Within r2SCAN+rVV10, BaZn4S5 [P213] is found to have a K_0 of 61 GPa.
MoTeO6 [P2/c] was studied in r2SCAN+U, where its K_0 equals 81 GPa.
GaAl3O6 [P21/m] was studied in r²SCAN, where its K_0 equals 199 GPa.
Within r²SCAN, Ta3Sn3Ga4S20 [#1] is found to have a K_0 of 21 GPa.
Ba6Mg2MnHfMo2O18 [Immm] was studied in r2SCAN+U, where its K_0 equals 141 GPa.
Within r2SCAN+U, Cr5O12 [R-3] is found to have a K_0 of 29 GPa.
K3Yb2(PO4)3 [Ia-3d] was studied in r²SCAN, where its K_0 equals 92 GPa.
Within r²SCAN, Ti5C3O2 [#12] is found to have a K_0 of 253 GPa.
Ta4GaInTe4 [#12] was studied in r²SCAN, where its K_0 equals 30 GPa.
Ti5Pt2AuC4 [P-3m1] was studied in r²SCAN, where its K_0 equals 215 GPa.
Within r2SCAN+rVV10, CsHf4Si6Te2 [Cmmm] is found to have a K_0 of 86 GPa.
Os2GeSi [#4] was studied in r²SCAN, where its K_0 equals 209 GPa.
LiMg6GaTe8 [F-43m] was studied in r2SCAN+rVV10, where its K_0 equals 35 GPa.
Sn3AlCa4NaTe4O24 [#149] was studied in r2SCAN+rVV10, where its K_0 equals 116 GPa.
Within r²SCAN, NiTa [#63] is found to have a K_0 of 231 GPa.
Within r²SCAN, Cu3Al [I4/mmm] is found to have a K_0 of 152 GPa.